First-principles data

freestanding (100)-oriented cubic fluorite CeO₂ (Fm-3m) film 6 cation layers thick, with 1 × (O replaced by 2 Cl) on each face per 29 Å² cell; one-shot HSE06 on r²SCAN+rVV10 orbitals and geometries (remark: not checked against measurements; one-shot gaps come out too wide in this compound; the k-mesh can miss a band edge); electron affinity (from the bulk band edge, mean of both faces): 5.13 eV
substrate-free brookite-type TiO₂ film ((010) orientation, 6 cation layers), indexed on a 9.2 × 5.4 × 5.1 Å cell, with 2 HF taken up on each face per 47 Å² cell; one-shot HSE06 on r²SCAN+rVV10 orbitals and geometries (remark: not checked against measurements; sensitive to the arrangement of H; one-shot gaps come out too wide in this compound; the k-mesh can miss a band edge); electron affinity (face with the higher vacuum level): 4.51 eV; electron affinity (face with the lower vacuum level): 4.12 eV; calculated band gap (counting any surface states): 4.57 eV
a free-standing (110) film of 8 cation layers cut from monoclinic (P21/c) Hf0.5Zr0.5O2, Hf and Zr in alternate planes, with 1 HF taken up on each face per 38 Å² cell; one-shot HSE06 on r²SCAN+rVV10 orbitals and geometries (remark: not checked against measurements; sensitive to the arrangement of H; the k-mesh can miss a band edge); electron affinity (from the bulk band edge, face with the higher vacuum level): 2.97 eV; electron affinity (from the bulk band edge, face with the lower vacuum level): 2.88 eV
vacuum-separated HfO₂ (101) slab containing 8 cation planes and constructed from the non-centrosymmetric orthorhombic structure (space group Pca2_1), polar axis c, with 3 × (O added as a peroxide) on each face per 36 Å² cell; one-shot HSE06 on r²SCAN+rVV10 orbitals and geometries (remark: not checked against measurements; the k-mesh can miss a band edge); electron affinity (from the bulk band edge, polarization's positive face): 1.79 eV
substrate-free ultrathin film of anatase-type TiO₂ (parent space group I41/amd, (101) orientation, 6 cation layers), 2×1 cell, bare, doped with 2 Lu for Ti and 1 O vacancy per 39 Å² cell, dopants in the second cation layer; one-shot HSE06 on r²SCAN+rVV10 orbitals and geometries (remark: not checked against measurements; one-shot gaps come out too wide in this compound; the k-mesh can miss a band edge; 4f levels left out); electron affinity (face near the dopants): 3.77 eV; electron affinity (far face): 4.11 eV; calculated band gap (counting any surface states): 4.27 eV
vacuum-separated ZrO₂ (211) slab containing 5 cation planes and constructed from the antipolar orthorhombic structure (space group Pbca), indexed on a 10.1 × 5.3 × 5.1 Å cell, with 4 × (O replaced by NH) on each face per 91 Å² cell; r²SCAN+rVV10 (remark: not checked against measurements; sensitive to the arrangement of H; the k-mesh can miss a band edge); electron affinity (from the bulk band edge, mean of both faces): 2.21 eV
a free-standing (100) film of 6 cation layers cut from rutile (P42/mnm) GeO2, 2×2 cell, with 3 H2O taken up on each face per 51 Å² cell; one-shot HSE06 on r²SCAN+rVV10 orbitals and geometries (remark: not checked against measurements; sensitive to the arrangement of H; the k-mesh can miss a band edge); electron affinity (from the bulk band edge, mean of both faces): 4.00 eV
a free-standing (001) film of 6 cation layers cut from θ (C2/m) Al2O3, indexed on a 11.8 × 2.9 × 5.6 Å cell, bare; HSE06 on r²SCAN+rVV10 geometries (remark: not checked against measurements; the k-mesh can miss a band edge); electron affinity (from the bulk band edge, mean of both faces): 4.34 eV